Simulation summary

crystal & symmetry & case & theory & remark & result \\
\hline
monoclinic Sc$_3$TeSe(010) surface & P2$_1$/m & 5.8 Å film & DFT-LDA & doubtful: the cell's symmetry or starting geometry may have kept it from a lower structure & work function φ 3.0 eV \\
hexagonal MoN$_2$ & P$\bar{6}$m2 & - & r2SCAN meta-GGA & - & lattice constant a 2.906 angstrom; length of lattice vector c 3.876 angstrom \\
tetragonal LaY$_4$Ag & P4/mmm & copper substituting for silver, 1 in 4 & HSE06 hybrid DFT & - & N(E) within ~0.4 eV of E$_F$ 1.146 states/eV per atom \\
orthorhombic In$_2$BPAs$_2$ & Imm2 & - & DFT-LDA & - & N(E) within ~0.4 eV of E$_F$ 0.109 states/eV per atom \\
cubic Sr$_2$MgAg & Fm$\bar{3}$m & cadmium substituting for magnesium, 1 in 8 & TM & - & N(E) within ~0.4 eV of E$_F$ 0.832 states/eV per atom \\
orthorhombic Hf$_3$CP & Cmcm & sulfur substituting for carbon, 1 in 6 & MS-PBEl & doubtful: it includes the strain energy of another functional's geometry & ΔE$_{sub}$ 0.0 eV \\
Ta4W & I4/m & - & PET-OMat-S (machine-learned potential) & - & volume 18 A^3/atom \\
trigonal SrZnBiH & P3m1 & - & PET-OMat-S (machine-learned potential) & - & C$_{44}$ 24.04 GPa; isotropic Poisson ratio (VRH) 0.246; polycrystalline longitudinal sound velocity 3.272 km/s; polycrystalline shear wave velocity 1.899 km/s; θ$_D$ from the mean sound velocity 220.4 K \\
orthorhombic Y$_5$Co$_2$Pt & Fmmm & nickel substituting for cobalt, 1 in 8 & r2SCAN meta-GGA & doubtful: it includes the strain energy of another functional's geometry & ΔE$_{sub}$ -0.6 eV \\
FeSi-type RuSi & - & strontium substituting for ruthenium, 1 in 16 & DFT (PBEsol) & - & calculated gap between the highest occupied and lowest unoccupied levels 0.000 eV \\
tetragonal Ca$_6$ZnAl(100) surface & I4/mmm & 10.5 Å film & r2SCAN+rVV10 & doubtful: it includes the strain energy of another functional's geometry & γ$_{surf}$ 0.6 J/m2 \\
NiAs-type ScTe(11$\bar{2}$0) surface & - & 14.1 Å film & DFT (PBEsol) & - & N(E) within ~0.2 eV of E$_F$ 0.839 states/eV per atom \\
tetragonal RuRh$_2$Al$_3$ & P4/mmm & neutral ruthenium antisite on the aluminum site (14-fold site), 24-atom cell & optB88-vdW & - & N(E) within ~0.4 eV of E$_F$ 0.436 states/eV per atom \\
cubic Ti$_3$TaN & Pm$\bar{3}$m & - & PBEsol+DMFT & - & largest screened d-shell local moment in the paramagnetic phase 0.086 μ_B; maximum equal-time d-shell moment 1.561 μ_B; mass enhancement factor 1.127 \\
tetragonal ScAgCr$_2$O$_8$ & I$\bar{4}$m2 & - & HSE06 hybrid DFT & - & calculated widest gap in the density of states around E$_F$ 2.114 eV; calculated gap between the highest occupied and lowest unoccupied levels 2.114 eV \\
trigonal LiAg$_3$Lu$_4$Te$_8$ & P$\bar{3}$m1 & - & PET-MAD-S 1.6 (machine-learned potential) & - & E$_{form}$ -1.1 eV/atom \\
monoclinic La$_4$SnAsS$_2$ & P2/m & neutral lanthanum vacancy (next to 1 As, 3 S and 2 Sn), 32-atom cell, from the pure elements & r2SCAN meta-GGA & - & defect formation energy 4.0 eV \\
Sc5Fe & C2/m & - & PBEsol+DMFT & - & largest screened d-shell local moment in the paramagnetic phase 0.185 μ_B; maximum equal-time d-shell moment 1.688 μ_B; mass enhancement factor 1.040 \\
PbCd5S3Te3 & Cm & neutral Te vacancy (next to 2 Cd and 2 Pb), 36-atom cell & r2SCAN meta-GGA & - & calculated widest gap in the density of states around E$_F$ 0.973 eV; calculated gap between the highest occupied and lowest unoccupied levels 0.973 eV \\
CaInN & P4/nmm & neutral Ca vacancy, 24-atom cell & HSE06 hybrid DFT & - & N(E) within ~0.4 eV of E$_F$ 0.139 states/eV per atom \\
cubic Cs$_2$MnCl$_6$(110) surface & Fm$\bar{3}$m & 14.3 Å film & HSE06 hybrid DFT & - & mean nearest-neighbour distance 2.575 angstrom; slab thickness between the outermost nuclei 14.11 angstrom; shortest interatomic distance d$_{min}$ 2.258 angstrom \\
tetragonal Ru$_3$RhAl$_4$ & P4/mmm & - & MACE-MPA-0 (machine-learned potential) & - & C$_{44}$ 118.8 GPa; isotropic Poisson ratio (VRH) 0.237; polycrystalline longitudinal sound velocity 6.788 km/s; polycrystalline shear wave velocity 3.986 km/s; θ$_D$ from the mean sound velocity 551.4 K \\
NiCu11Sn4 & Pmm2 & neutral C interstitial, 32-atom cell & DFT (PBEsol) & - & N(E) within ~0.4 eV of E$_F$ 0.273 states/eV per atom \\
rhombohedral AuAg$_4$(10$\bar{1}$1) surface & R$\bar{3}$m & 7.4 Å film & vdW-DF-C09 & doubtful: it includes the strain energy of another functional's geometry & γ$_{surf}$ 1.5 J/m2 \\
Ba2SnTe3 & C2/c & (001) surface, 4.5 Å film & HSE06 hybrid DFT & - & electron affinity (EA) 2.8 eV \\
monoclinic SrLa$_2$InN & P2/m & gallium substituting for indium, 1 in 6 & r2SCAN meta-GGA & - & ΔE$_{sub}$ 0.5 eV \\
trigonal Ta$_2$MoSe$_4$Te$_2$ & P3m1 & antimony substituting for tellurium (site 2 of 2), 1 in 8 & rVV10 & - & N(E) within ~0.4 eV of E$_F$ 0.640 states/eV per atom \\
TaNb2WP4 & Pmm2 & neutral N interstitial, 32-atom cell, from the pure elements & PET-MAD-S 1.6 (machine-learned potential) & - & defect formation energy 1.7 eV \\
triclinic BaAg$_3$Sb$_2$ & P$\bar{1}$ & - & r2SCAN meta-GGA & - & lattice constant a 4.674 angstrom; b-axis length 8.383 angstrom; length of lattice vector c 9.121 angstrom \\
trigonal Cd$_2$HgZn$_3$S$_6$ & P3m1 & neutral lithium interstitial, 36-atom cell & HSE06 hybrid DFT & - & calculated gap between the highest occupied and lowest unoccupied levels 0.000 eV \\
monoclinic VNbO$_4$ & C2/m & - & DFT (PBEsol) & - & volume 12 A^3/atom \\
trigonal MgMnTeO$_6$ & P312 & neutral native manganese interstitial, 27-atom cell & HSE06 hybrid DFT & not the ground state & calculated widest gap in the density of states around E$_F$ 1.620 eV; calculated gap between the highest occupied and lowest unoccupied levels 0.000 eV; net spin magnetization integrated over the cell 10 μ_B; largest on-site spin moment 2.982 μ_B \\